Calculated properties

HSE06 predicts that Cu₃TaTe₃Se (R3m, #160) has a computed least direct gap of 2.43 eV.

r2SCAN predicts that Zn2Si2SbAs3 (C2) has a formation energy of -0.20 eV/atom.